DFT results

Formula; Symmetry; System; Theory; Remark; Result; measured
NdZnIn₃; I4mm, tetragonal; -; PBEsol; -; "density of states within about 0.2 eV of the Fermi energy 1.470 states/eV per atom; electron spin polarization in an energy window around E_F 81.61 %; largest local magnetic moment (spin contribution) 3.235 μB"; -
ordered Sn₀.₂₅Si₀.₇₅O₂; C2, monoclinic; -; rigid-ion Morse (force field); -; lowest zone-center optical phonon frequency (negative if imaginary) 87.38 cm⁻¹; -
SbInO₃; Pnma, orthorhombic; -; LAK; -; average electron effective mass 0.71 m0; -
Ba₃Sr₂ZnO₆; C2, monoclinic; -; MACE-MPA-0+D3(BJ) (machine-learned potential); -; lowest zone-center optical phonon frequency (negative if imaginary) 52.50 cm⁻¹; -
TiP-type HfAs; P63/mmc; -; SCAN; -; mean atomic volume 19.3 Å³ per atom; -
ordered Ta₀.₅Nb₀.₅Te₄; P422, tetragonal; -; LDA; doubtful: it includes the strain energy of another functional's geometry; heat of formation -0.26 eV atom⁻¹; -
Heusler MnCo₂Sb; -; -; HSE06; -; heat of formation -0.25 eV atom⁻¹; -
Sn3GeTe4; Cmmm; -; HSE06; doubtful: it includes the strain energy of another functional's geometry; energy relative to the ordered P2/c structure -3.694 meV atom⁻¹; -
tetrataenite (FeNi); -; -; PBEsol; -; "unit-cell parameter a 2.466 Å; c-axis length 3.533 Å; mass per unit volume 8.852 g/cc; mean nearest-neighbor separation 2.466 Å; shortest bond length from Fe to its first coordination sphere 2.466 Å; maximum distance from Fe to its first-shell neighbors 2.482 Å"; "a = 2.533, c = 3.582 Å (tetrataenite, tetraauricupride type, primitive tetragonal cell, Z=1); FeNi (tetrataenite, P4/mmm): density 8.28 g/cm³"
ordered Ga₀.₅Al₀.₅Se₀.₇₅S₀.₂₅; P3m1, trigonal; at 3 GPa; r²SCAN+D3(BJ); -; "unit-cell parameter a 3.647 Å; c-axis length 30.75 Å; mass per unit volume 4.335 g/cc; mean nearest-neighbor separation 2.392 Å; shortest bond length from Se to its first coordination sphere 2.404 Å; maximum distance from Se to its first-shell neighbors 2.421 Å"; -
TiPbSe; P4/nmm, tetragonal; lattice fixed to that of TiGeSe; PBEsol; -; "mean nearest-neighbor separation 2.544 Å; mean bond length between the Pb site and its 8 nearest neighbours 2.696 Å"; -
Ni4AgPdSn8; C2/m; -3% biaxial strain in the (001) plane; PBEsol; -; "density of states within about 0.4 eV of the Fermi energy 0.349 states/eV per atom; mean in-plane normal stress in the tension-positive convention -5.141 GPa"; -
Cs2NaScCl6 double perovskite; Fm-3m; on the lattice of Cs2NaTbCl6; PBEsol; -; "mean nearest-neighbor separation 2.786 Å; mean bond length between the Sc site and its 6 nearest neighbours 2.495 Å"; -
MoNi4; I4/m; +1.5% uniaxial strain along [110], other dimensions held; r2SCAN; -; "mean nearest-neighbor separation 2.513 Å; shortest bond length from Mo to its first coordination sphere 2.522 Å; maximum distance from Mo to its first-shell neighbors 2.573 Å"; -
germanium disulfide (GeS₂); I4̄2d, tetragonal; uniaxially strained by +3% along [001]; RS-DDH; -; theoretical direct gap E_g,dir 4.135 eV; -
C₄H₁₁NO₂Te; Pmn2₁, orthorhombic; -; rVV10; -; lowest zone-center optical phonon frequency (negative if imaginary) 23.27 cm⁻¹; -
CdInPS; R3m, rhombohedral; -; B3LYP; -; mean atomic volume 26.8 Å³ per atom; -
ScGaO₃; P6₃/mmc, hexagonal; -; PBEsol; -; mean atomic volume 11.6 Å³ per atom; -
PbH₃BrClF; Pnma, orthorhombic; at 1 GPa; WC; -; hole eff. mass (directional harmonic avg.) 2.365 m0; -
ordered YIn₀.₅Al₀.₅N₂; C2/m, monoclinic; -; PBE0; -; theoretical direct gap E_g,dir 3.647 eV; -
fluorite-type SnO2; Fm-3m; -; HSE06+BSE; -; refractive index at 589 nm including excitonic effects 2.366; SnO2 (P42/mnm): refractive index 2 (at 589 nm)
NiMoF₆; R3̄, rhombohedral; uniaxially strained by +2.4% along [0001]; PBEsol; -; "largest local magnetic moment (spin contribution) 1.515 μB; strain energy per atom 1.351 meV atom⁻¹; σ_uniaxial (tensile > 0) 1.477 GPa"; -
Zr₃NbIn₂C₂; P3m1, trigonal; -; r2SCAN; -; mean atomic volume 17.7 Å³ per atom; -
C₂N₂Se; Pbca, orthorhombic; lattice fixed to that of C₂N₂S; rVV10; -; average electron effective mass 1.27 m0; -